H2CuSeO5 (P-1), S substituting for O (site 5 of 5), 1 in 20 by PBEsol => total magnetization of the cell 4 μB, maximum spin magnetic moment on a single atom 0.649 μB
Hf₃Ti₂Se₈Te₂, S(Se) defect (site 1 of 8) in a sheet, 1 out of 16 by r²SCAN+D3(BJ) => ΔE_sub -0.43 eV
Mn3Si (Fm-3m) by r²SCAN (remark: doubtful) => average DOS within approximately ±0.4 eV of the Fermi level 0.851 states/eV per atom
hafnium vanadium carbide Hf₂VC₃ (#139) by r²SCAN+SOC => volume per atom 11.4 Å3/atom
intermetallic Y₅Pt₂Ag (#69) by HSE06 => average DOS within approximately ±0.4 eV of the Fermi level 0.819 states/eV per atom
intermetallic TiVAl₂, slab cut parallel to the (100) plane, ~8 Å thick ({110} of the parent tetragonal lattice) by TM => calculated electronic band gap 0.00 eV
tantalum niobium nitride Ta₅NbN₃ (#146), neutral V(Nb) defect, 36-atom supercell by SCAN+rVV10 => average DOS within approximately ±0.4 eV of the Fermi level 0.389 states/eV per atom
γ-tellurium dioxide, (100) surface plane, 10.7 Å thick film by HSE06 => electron affinity χ 3.46 eV
GaAlPSb (#8), (010) surface plane, 8.2 Å thick film by HISS => electron affinity χ 3.60 eV
Mg5SSe4 (Immm), (010) surface, 10.8 Å film by sX-LDA => calculated smallest valence-to-conduction band gap at the same k-point 2.659 eV
magnesium vanadium zirconium oxide MgV₂ZrO₆ (#146), neutral Fᵢ defect, 40-atom supercell by PBEsol => calculated occupied-unoccupied gap 0.000 eV
3R-tungsten disulfide by GFN1-xTB (tight binding) (remark: doubtful: it relaxed to a cell whose proportions differ from the given one's by over 8%) => G_VRH 38.63 GPa, aggregate Young's modulus Y (VRH) 96.01 GPa, c11 207.1 GPa, c12 39.95 GPa, c13 15.36 GPa, c33 75.89 GPa [experimental value: WS2 (P63/mmc): Young's modulus 302.4 GPa (monolayer)]